## gas-phase reaction Ge(SiMe3)Cl3 → GeCl3 + SiMe3
a collision-limit estimate on r²SCAN-D4//PBE0-D3(BJ) results
remark: not checked against measurements
log₁₀ of the upper-bound high-pressure-limit rate coefficient in s⁻¹ at 200 °C: -14.3
log₁₀ of the upper-bound high-pressure-limit rate coefficient in s⁻¹ at 300 °C: -8.4
log₁₀ of the upper-bound high-pressure-limit rate coefficient in s⁻¹ at 400 °C: -4.2